DFT results

With DFT (r2SCAN), we obtain for L12 Pt3Ni (under +2.25% shear between [110] and [001]) (remark: doubtful: the cells may be in different spin or electronic states, so their differences needn't come from the stated change) an energy relative to the unstrained cell of -6.255 meV/atom. With DFT (r2SCAN), we obtain for Al3As2Sb (space group I-4m2) (-4.5% biaxial strain parallel to (001), zero out-of-plane strain) an energy relative to the unstrained cell of 54.22 meV/atom and a mean in-plane stress, positive in tension of -8.495 GPa. With SevenNet-l3i5+D3(BJ) (machine-learned potential), we obtain for alpha-Bi2SeO5 (+4.5% biaxial strain parallel to (001), zero out-of-plane strain) an energy relative to the unstrained cell of 15.17 meV/atom and a mean in-plane stress, positive in tension of 2.817 GPa. With DFT-PBEsol, we obtain for Li2Ga2Se3Te (space group C2) (biaxial ε∥ = -2%, (010) plane) an energy relative to the unstrained cell of 3.315 meV/atom and a mean in-plane stress, positive in tension of -1.108 GPa. With optPBE-vdW, we obtain for alpha-SnS (space group Pnma) (uniaxially strained by +2% along [001], zero transverse strain) an energy relative to the unstrained cell of 0.799 meV/atom and a uniaxial stress, positive in tension of 0.554 GPa. With GFN1-xTB (tight binding), we obtain for B20 CoSi (space group P213) (-2.4% uniaxial strain along [110]) an energy relative to the unstrained cell of 4.279 meV/atom and a uniaxial stress, positive in tension of -4.936 GPa. Calculations on Ag2PbO2 (space group C2/c) (-1.2% biaxial strain in the (010) plane) with DFT (r2SCAN) yield an energy relative to the unstrained cell of 1.493 meV/atom and a mean in-plane stress, positive in tension of -1.118 GPa. With DFT-PBEsol, we obtain for zinc-blende HgSe (uniaxially strained by -1.5% along [111], zero transverse strain) an energy relative to the unstrained cell of 1.676 meV/atom and a uniaxial stress, positive in tension of -1.217 GPa. Calculations on ZnHfN2 (space group P3m1) (under uniaxial strain of +4.5% in the [0001] direction) with rev-vdW-DF2 yield an energy relative to the unstrained cell of 24.00 meV/atom and a uniaxial stress, positive in tension of 14.16 GPa. Calculations on CaMg2Bi2 (space group P-3m1) (biaxial ε∥ = -1.5%, (0001) plane) with DFT (LDA) yield an energy relative to the unstrained cell of 4.019 meV/atom and a mean in-plane stress, positive in tension of -1.538 GPa. With DFT-PBEsol, we obtain for InGaAl2Sb2As2 (space group Cm) (uniaxially strained by +3.6% along [010], zero transverse strain) an energy relative to the unstrained cell of 10.39 meV/atom and a uniaxial stress, positive in tension of 3.314 GPa. Calculations on InGa3P4 (space group P3m1) (biaxial ε∥ = -3.6%, (10-10) plane) with PET-OMat-S (machine-learned potential) yield an energy relative to the unstrained cell of 28.16 meV/atom and a mean in-plane stress, positive in tension of -5.839 GPa. With DFT-PBEsol, we obtain for SiGe (space group Fmmm) (biaxial ε∥ = -0.5%, (001) plane) an energy relative to the unstrained cell of 0.471 meV/atom and a mean in-plane stress, positive in tension of -0.648 GPa. With SevenNet-l3i5 (machine-learned potential), we obtain for AlGa2NAs2 (space group Imm2) (+2.25% uniaxial strain along [100], other dimensions held) an energy relative to the unstrained cell of 3.461 meV/atom and a uniaxial stress, positive in tension of 2.599 GPa. With PET-MAD-S 1.6 (machine-learned potential), we obtain for Zr4CN3 (space group R-3m) (under +4.5% shear between [0001] and [1-100]) an energy relative to the unstrained cell of 12.96 meV/atom and a shear stress of 7.382 GPa. With DFT-PBEsol, we obtain for Sn3GeO8 (space group P-4m2) (+2% biaxial strain parallel to (110), zero out-of-plane strain) an energy relative to the unstrained cell of 10.50 meV/atom and a mean in-plane stress, positive in tension of 6.232 GPa. With DFT (r2SCAN), we obtain for Pb7Sn3 (space group C2/m) (+2% biaxial strain parallel to (001), zero out-of-plane strain) (remark: doubtful) an energy relative to the unstrained cell of 7.806 meV/atom. With PET-OMat-S (machine-learned potential), we obtain for Rb4Li2BiSb (space group Amm2) (under uniaxial strain of +1.5% in the [001] direction) an energy relative to the unstrained cell of 0.333 meV/atom and a uniaxial stress, positive in tension of 0.175 GPa. With PET-MAD-S 1.6 (machine-learned potential), we obtain for NH4At (space group Imm2) (biaxial ε∥ = -1%, (001) plane) an energy relative to the unstrained cell of 0.192 meV/atom and a mean in-plane stress, positive in tension of -0.174 GPa. With SevenNet-l3i5 (machine-learned potential), we obtain for CsClF6 (space group R-3) (+1.6% biaxial strain parallel to (0001), zero out-of-plane strain) an energy relative to the unstrained cell of 0.625 meV/atom and a mean in-plane stress, positive in tension of 0.319 GPa. Calculations on trigonal AgC2N3 (space group P3121) (+2% uniaxial strain along [1-100]) with DFT (r2SCAN) yield an energy relative to the unstrained cell of 0.161 meV/atom and a uniaxial stress, positive in tension of 0.176 GPa. With OFR2, we obtain for Mg5ZnO6 (space group R32) (biaxial ε∥ = +1%, (0001) plane) an energy relative to the unstrained cell of 1.629 meV/atom and a mean in-plane stress, positive in tension of 2.478 GPa. With rVV10, we obtain for InSbS4 (space group P2/m) (under uniaxial strain of -1% in the [010] direction) an energy relative to the unstrained cell of 0.707 meV/atom and a uniaxial stress, positive in tension of -0.970 GPa. Calculations on NbAsP (space group C2/m) (under +2.4% shear between [001] and [010]) with hybrid DFT (HSE06) yield an energy relative to the unstrained cell of 3.573 meV/atom and a shear stress of 2.829 GPa. With DFT (r2SCAN), we obtain for zinc-blende InN (under uniaxial strain of +1% in the [110] direction) an energy relative to the unstrained cell of 0.665 meV/atom and a uniaxial stress, positive in tension of 1.460 GPa. Calculations on NiAs-type BaO (space group P63/mmc) (+2% biaxial strain in the (10-10) plane, other dimensions held) with PET-OMAD-S+D3(BJ) (machine-learned potential) yield an energy relative to the unstrained cell of 8.338 meV/atom and a mean in-plane stress, positive in tension of 3.270 GPa. Calculations on weberite-type La3TaO7 (space group Cmcm) (-0.5% uniaxial strain along [100]) with r2SCAN+D3(BJ)+SOC yield an energy relative to the unstrained cell of 0.209 meV/atom and a uniaxial stress, positive in tension of -0.896 GPa. Calculations on Ge2Si (space group I41/amd) (biaxial ε∥ = -1%, (110) plane) with MS2 yield an energy relative to the unstrained cell of 2.172 meV/atom and a mean in-plane stress, positive in tension of -1.618 GPa. With SG4, we obtain for Ag2HgGeTe4 (space group I-4) (+1.5% biaxial strain parallel to (001), zero out-of-plane strain) an energy relative to the unstrained cell of 3.942 meV/atom and a mean in-plane stress, positive in tension of 1.362 GPa. With DFT (r2SCAN), we obtain for GeSi3 (space group Cmcm) (biaxial ε∥ = -0.75%, (001) plane) an energy relative to the unstrained cell of 1.618 meV/atom and a mean in-plane stress, positive in tension of -1.601 GPa. Calculations on Cs2GeCl5I (space group I4mm) (biaxial ε∥ = +1.5%, (110) plane) with PET-OMAD-S (machine-learned potential) yield an energy relative to the unstrained cell of 0.713 meV/atom and a mean in-plane stress, positive in tension of 0.234 GPa. With DFT (LDA), we obtain for MgZnSSe (space group R3m) (-2.4% biaxial strain in the (10-10) plane, other dimensions held) an energy relative to the unstrained cell of 12.13 meV/atom and a mean in-plane stress, positive in tension of -3.811 GPa.